Computed values

Calculations on the Zr 3d5/2 core level of HfZr3O8 [I-42m] with DFT-HSE06 yield a binding energy from the valence band top of 177.95 eV. Calculations on orthorhombic Sr3GeSe4 [Pmm2] with r²SCAN and r²SCAN+rVV10 yield a largest Pockels coefficient of 80.6 pm/V, a largest n3r of 1445 pm/V and a largest n3r over the permittivity along the field of 42.5 pm/V. With DFT-r2SCAN, we obtain for matteuccite (NaHSO4·H2O) (remark: signs depend on the cell's orientation) an ions' part of the Pockels coefficient (r33) of 1.15 pm/V, an ions' part of the Pockels coefficient (r53) of -1.44 pm/V, an ions' part of the Pockels coefficient (r31) of -1.32 pm/V, an ions' part of the Pockels coefficient (r62) of -0.91 pm/V, an ions' part of the Pockels coefficient (r21) of -0.79 pm/V and an ions' part of the Pockels coefficient (r23) of 0.85 pm/V. Calculations on tetragonal PtNd2BaO5 [P4/mbm] (T = 300 K) with DFT-r2SCAN yield a lattice thermal conductivity (a) of 2.8 W/(m K), a lattice thermal conductivity (b) of 2.8 W/(m K) and a lattice thermal conductivity (c) of 3.3 W/(m K). Calculations on Ag4HfTe4 [I-42m] with r²SCAN+rVV10 yield a vibrational free energy (50 K) of 17 meV/atom, a vibrational free energy (100 K) of 8 meV/atom, a vibrational free energy (200 K) of -24 meV/atom, a vibrational free energy (298 K) of -68 meV/atom, a vibrational free energy (600 K) of -247 meV/atom and a vibrational free energy (1000 K) of -545 meV/atom. With DFT-r2SCAN, we obtain for monoclinic PtMgY2O6 [P2_1/c] an electron Frohlich coupling of 3.82, an electron polaron binding of 238 meV, an electron polaron mass of 6.9 m_e and a mean longitudinal polar phonon of 59 meV. Calculations on tetragonal GaMnGe [P4/nmm] with DFT-r2SCAN yield a rms displacement along one axis at 298 K (Mn) of 0.088 Å, a rms displacement along one axis at 298 K (Ga) of 0.098 Å and a rms displacement along one axis at 298 K (Ge) of 0.089 Å. Calculations on tetragonal Al2SbAs [P-4m2] with r²SCAN and r²SCAN+rVV10 yield an electronic permittivity of 9.36, an ionic permittivity of 1.70, a refractive index of 3.06, a birefringence of 0.034, a reflectance below the gap of 0.257 and an electronic polarisability of 18.2 Å³ per formula unit.